Simulation summary

Crystal & Symmetry & System & Functional & Remark & Result \\
\hline
carbon & Fd$\bar{3}$m & cobalt on a lattice site, charge -1, spin 1, about C3v symmetry, nucleus: Co with 4 C at 1.76 Å, part of the defect and with the most spin & r2SCAN on HSE06 geometries & not checked against measurements & quadrupole coupling eQVzz/h of ⁵⁹Co 193 MHz \\
wurtzite AlN & P63mc & Co on Al's site, charge -2, spin 1, about C1 symmetry, nucleus: Co with 4 N at 2.06 to 2.14 Å, part of the defect and with the most spin & r2SCAN on HSE06 geometries & not checked against measurements & quadrupole coupling eQVzz/h of ⁵⁹Co 23.3 MHz \\
diamond cubic silicon & Fd$\bar{3}$m & complex formed by zinc on a lattice site and cobalt at an interstitial site, charge 0, spin 1/2, about Cs symmetry, nucleus: Co with 1 Zn at 2.40 Å and 9 Si at 2.46 to 2.84 Å, part of the defect and with the most spin & HSE06 hybrid DFT & not checked against measurements; the ground state is unsure; may be spin-contaminated & quadrupole coupling eQVzz/h of ⁵⁹Co 14.3 MHz; field-gradient asymmetry η 0.61 \\